Calculated properties

| Formula | System | Method | Remark | Result |
|---|---|---|---|---|
| a free-standing (101) film of 8 cation layers cut from polar orthorhombic (Pca21) ZrO2 | polar axis c, at +1.5% biaxial strain, bare | HSE06 on r²SCAN+rVV10 geometries | this method missed its lab check; it may have no barrier to the lower form; only metastable; the k-mesh can miss a band edge | ionisation energy (from the bulk band edge, polarization's positive face) 6.50 eV; ionisation energy (from the bulk band edge, polarization's negative face) 7.86 eV |
| a free-standing (-111) film of 3 cation layers cut from monoclinic (P21/c) Hf0.5Zr0.5O2 | Hf and Zr in alternate planes, with 4 H2O taken up on each face per 44 Å² cell | r²SCAN+rVV10 | not checked against measurements; some molecules are loosely bound and turn easily; sensitive to the arrangement of H; the k-mesh can miss a band edge | ionisation energy (mean of both faces) 5.62 eV; electron affinity (mean of both faces) 1.10 eV; calculated band gap (counting any surface states) 4.52 eV |
| a free-standing (010) film of 6 cation layers cut from polar orthorhombic (Pmn21) HfO2 | indexed on a 3.4 × 5.1 × 3.8 Å cell, bare | one-shot HSE06 on r²SCAN+rVV10 orbitals and geometries | not checked against measurements; the k-mesh can miss a band edge | ionisation energy (mean of both faces) 9.02 eV; electron affinity (mean of both faces) 3.05 eV; calculated band gap (counting any surface states) 5.96 eV |